Task: estimate the r2SCAN meta-GGA result for a (10-10) film of Pd2AuCuSn4 (about 11 Å thick, with Sb for the outermost Sn).
Answer: near-Fermi-level density of states (DOS, window half-width ≈ 0.2 eV) 0.472 states/eV per atom

Q: What does HSE06 hybrid DFT give for the (100) surface of Ca2Pd2Cu in Immm (6.4 Å film)?
A: The near-Fermi-level density of states (DOS, window half-width ≈ 0.2 eV) is 0.344 states/eV per atom.

Q: What does DFT (PBEsol) give for the (0001) surface of Rh2Cu2Zn3 in R-3m (12.0 Å film)?
A: The near-Fermi-level density of states (DOS, window half-width ≈ 0.2 eV) is 0.519 states/eV per atom.

Task: estimate the r2SCAN+rVV10 result for the (101) surface of W3MoCr2 in P4/mmm (5.8 Å film).
Answer: near-Fermi-level density of states (DOS, window half-width ≈ 0.2 eV) 0.823 states/eV per atom, degree of spin polarisation around EF 11.17 % and maximum site-projected spin moment 3.470 μB

Task: estimate the r2SCAN meta-GGA result for the (100) surface of Sc2ZrAl5 in I4/mmm (6.1 Å film).
Answer: near-Fermi-level density of states (DOS, window half-width ≈ 0.2 eV) 0.624 states/eV per atom

Q: What does TM give for a PtPd₅(010) slab in C2/m (slab thickness = 8.2 Å)?
A: The near-Fermi-level density of states (DOS, window half-width ≈ 0.2 eV) is 2.225 states/eV per atom.

Q: What does DFT (PBEsol) give for the (100) surface of Zr2InAl in I-4m2 (4.1 Å film)?
A: The near-Fermi-level density of states (DOS, window half-width ≈ 0.2 eV) is 0.783 states/eV per atom.

Q: What does HISS give for the (10-10) surface of YPt2Sn in P63/mmc (7.8 Å film)?
A: The near-Fermi-level density of states (DOS, window half-width ≈ 0.2 eV) is 0.517 states/eV per atom.

Q: What does DFT (PBEsol) give for a Zr₂ZnN(001) slab in Cmcm (slab thickness = 8.8 Å)?
A: The near-Fermi-level density of states (DOS, window half-width ≈ 0.2 eV) is 0.652 states/eV per atom.

Task: estimate the DFT (PBEsol) result for a MoNi₅(101̄0) slab in P6̄2m (slab thickness = 3.8 Å).
Answer: near-Fermi-level density of states (DOS, window half-width ≈ 0.2 eV) 1.861 states/eV per atom

Q: What does r2SCAN meta-GGA give for a B19 WIr(001) slab in Pmma (slab thickness = 14.4 Å)?
A: The near-Fermi-level density of states (DOS, window half-width ≈ 0.2 eV) is 0.776 states/eV per atom.

Q: What does HSE06 hybrid DFT give for the (101) surface of Y5Ru4Ni in P4/mmm (9.9 Å film)?
A: The near-Fermi-level density of states (DOS, window half-width ≈ 0.2 eV) is 0.420 states/eV per atom.

Q: What does DFT-LDA give for the (101) surface of Ba4Mg3 in I4/mmm (4.2 Å film)?
A: The near-Fermi-level density of states (DOS, window half-width ≈ 0.2 eV) is 1.132 states/eV per atom.

Q: What does N12 give for Cs₂IrCl₄Br₂ in I4/mmm?
A: The near-Fermi-level density of states (DOS, window half-width ≈ 0.2 eV) is 0.830 states/eV per atom, the degree of spin polarisation around EF is -79.41 % and the maximum site-projected spin moment is 0.576 μB.

Q: What does PBEsol+SOC give for a CaMnSb₂(100) slab in P4/nmm (slab thickness = 6.4 Å) (remark: not the ground state)?
A: The near-Fermi-level density of states (DOS, window half-width ≈ 0.2 eV) is 0.559 states/eV per atom, the maximum site-projected spin moment is 2.387 μB and the maximum absolute site-resolved orbital moment m_orb is 0.031 μB.

Task: estimate the HSE06 hybrid DFT result for a ScZrBi(100) slab in P4/nmm (slab thickness = 10.6 Å).
Answer: near-Fermi-level density of states (DOS, window half-width ≈ 0.2 eV) 0.788 states/eV per atom

Q: What does r2SCAN+SOC give for Np2Pt2In in P4/mbm?
A: The near-Fermi-level density of states (DOS, window half-width ≈ 0.2 eV) is 0.940 states/eV per atom, the maximum site-projected spin moment is 3.455 μB and the maximum absolute site-resolved orbital moment m_orb is 1.534 μB.

Q: What does HSE06 hybrid DFT give for a ScNi₃Ga₂(101̄0) slab in P6₃/mmc (slab thickness = 7.0 Å)?
A: The near-Fermi-level density of states (DOS, window half-width ≈ 0.2 eV) is 0.551 states/eV per atom.

Q: What does EV93 give for a Sc₂SbS(001) slab in Pnma (slab thickness = 13.1 Å)?
A: The near-Fermi-level density of states (DOS, window half-width ≈ 0.2 eV) is 0.881 states/eV per atom.

Task: estimate the WC result for a MgSc₂B₆(101̄0) slab in P6/mmm (slab thickness = 18.6 Å).
Answer: near-Fermi-level density of states (DOS, window half-width ≈ 0.2 eV) 0.234 states/eV per atom

Q: What does HSE06 hybrid DFT give for a HfTa₂Nb₂C₅(010) slab in C2/m (slab thickness = 9.0 Å)?
A: The near-Fermi-level density of states (DOS, window half-width ≈ 0.2 eV) is 0.256 states/eV per atom.

Q: What does HSE06 hybrid DFT give for a CuAl₅(110) slab in Pmmm (slab thickness = 9.0 Å) (remark: doubtful)?
A: The near-Fermi-level density of states (DOS, window half-width ≈ 0.2 eV) is 0.360 states/eV per atom.

Task: estimate the DFT (PBEsol) result for InGa₃N₂As₂ in Cm.
Answer: near-Fermi-level density of states (DOS, window half-width ≈ 0.2 eV) 0.207 states/eV per atom

Task: estimate the LDA (VWN) result for the (110) surface of Au2AgAl in P4/mmm (6.6 Å film) (remark: doubtful).
Answer: near-Fermi-level density of states (DOS, window half-width ≈ 0.2 eV) 0.284 states/eV per atom